Within HISS, Sb replacing Nb ($\mathrm{Sb_{Nb}}$) (next to 2 C and 4 N) in TiNb$_3$C$_2$N$_2$ (I4/mmm, No. 139) (1 out of 12) is found to have an average DOS within approximately ±0.4 eV of the Fermi level of 0.280 states/eV per atom. Cd substituting for Mn in BaMnNiP2 (I-4m2) (1 in 5) was studied in DFT-PBEsol, where its ΔE$_{sub}$ equals 2.15 eV. A neutral interstitial H atom ($\mathrm{H_{i}}$) in KAgRuF$_6$ (P312, No. 149) (27-atom supercell) was studied in WC, where its calculated widest DOS gap near the Fermi level E$_F$ equals 1.371 eV and its calculated energy gap between occupied and unoccupied states equals 0.000 eV. Fe replacing Cu ($\mathrm{Fe_{Cu}}$) in NbPd$_6$Cu (P4/mmm, No. 123) (1 out of 4) was studied in DFT-r2SCAN, where its a-axis length equals 3.908 Å, its c-axis length equals 7.741 Å, its average bond length at the dopant site (12 nearest neighbors) equals 2.747 Å and its relative change in mean atomic volume equals 0.214 %. Within DFT-r2SCAN, a neutral Au antisite on the Pd site ($\mathrm{Au_{Pd}}$) in CrPdAu$_2$ (P4/mmm, No. 123) (32-atom supercell) is found to have a mean outward displacement of first-shell atoms from the defect site of 0.022 Å and a displacement d$_{max}$ of the most displaced host atom of 0.023 Å. Within DFT-PBEsol, ZrTiZn$_4$Al$_{10}$ (P$\bar{1}$, No. 2) is found to have a volume of 16.2 Å³/atom. Within DFT-r2SCAN, Sn replacing Si ($\mathrm{Sn_{Si}}$) (4-fold site) in Ce$_2$Si$_7$ (Cmmm, No. 65) (1 out of 28) is found to have an average DOS within approximately ±0.4 eV of the Fermi level of 0.986 states/eV per atom. Lu replacing Y ($\mathrm{Lu_{Y}}$) in LaY$_2$Ir$_7$Cu$_2$ (C2/m, No. 12) (1 out of 6) was studied in BEEF-vdW (remark: doubtful: it includes the strain energy of another functional's geometry), where its ΔE$_{sub}$ equals 0.10 eV. Al$_2$BP$_2$As (P3m1, No. 156) was studied in PET-MAD-S 1.6 (machine-learned potential) (remark: without LO-TO splitting), where its maximum zone-center phonon frequency (no LO-TO splitting) equals 690 cm-1. Within DFT-r2SCAN, In replacing Zn ($\mathrm{In_{Zn}}$) in Sc$_3$ZnN$_2$ (P6$_3$/mmc, No. 194) (1 out of 8) is found to have a ΔE$_{sub}$ of -0.93 eV. Within DFT-HSE06, a (11$\bar{2}$0)-oriented slab of RbScS$_2$ (roughly 10 Å in thickness, outermost Rb sites occupied by K) is found to have a calculated band-gap energy of 2.71 eV. Within DFT-PBEsol, the (101) surface of TlSe-type TlInTe2 (I4/mcm) (10.8 Å film) is found to have a VBM depth below vacuum of 4.67 eV. Within OFR2, the neutral S vacancy (V_S) (next to 2 Mo and 1 W) in WTiMo2S8 (Pmm2, No. 25) (supercell of 24 atoms) is found to have an average DOS within approximately ±0.4 eV of the Fermi level of 0.369 states/eV per atom. MgZr$_2$Mo (P4/mmm, No. 123) was studied in DFT-HSE06 (remark: doubtful: it includes the strain energy of another functional's geometry), where its formation enthalpy equals -0.01 eV atom⁻¹. Within DFT-HSE06, Ba$_2$FeGe$_2$O$_7$ (P$\bar{4}$2$_1$m, No. 113) is found to have a calculated energy gap between occupied and unoccupied states of 2.281 eV and a largest atomic spin magnetic moment of 3.494 μB. Se replacing Br ($\mathrm{Se_{Br}}$) (site 3 of 4) in Sc$_7$CBr$_{12}$ (R3, No. 146) (1 out of 24) was studied in DFT-PBEsol, where its average DOS within approximately ±0.4 eV of the Fermi level equals 0.421 states/eV per atom. Within DFT-HSE06, the AgCu$_2$Sn$_4$(10$\bar{1}$1) surface (R$\bar{3}$m, No. 166) (film thickness 7.4 Å) is found to have an average DOS within approximately ±0.2 eV of the Fermi level of 0.328 states/eV per atom. Within DFT-r2SCAN, Cr replacing Si ($\mathrm{Cr_{Si}}$) in reidite (ZrSiO$_4$) (I4$_1$/a, No. 88) (1 out of 8) is found to have a ΔE$_{sub}$ of 3.04 eV. Within DFT-PBEsol, HfO (P$\bar{6}$2m, No. 189) is found to have a volume of 12.2 Å³/atom. Within PBEsol+D3(BJ), the In$_4$P$_3$As(11$\bar{2}$0) surface (R3m, No. 160) (film thickness 6.3 Å) is found to have an E$_{vac}$ − E$_{CBM}$ of 4.51 eV. Nb$_2$Co$_3$Cu (Ama2, No. 40) was studied in DFT-PBEsol, where its volume equals 12.5 Å³/atom. A neutral Ga vacancy ($\mathrm{V_{Ga}}$) in SrZnGa (Imm2, No. 44) (24-atom supercell) was studied in DFT-HSE06, where its average DOS within approximately ±0.4 eV of the Fermi level equals 0.398 states/eV per atom. Within AM05, P substituting for C in Mg2Ti4CN (P-3m1) (1 in 4) (remark: doubtful: it includes the strain energy of another functional's geometry) is found to have a ΔE$_{sub}$ of 0.54 eV. Within rVV10, a neutral Ge antisite on the Bi site ($\mathrm{Ge_{Bi}}$) in Ge$_2$BiGaTe$_5$ (R3m, No. 160) (36-atom simulation cell, with respect to the elemental phases) is found to have a formation energy E$_f$ of 0.25 eV.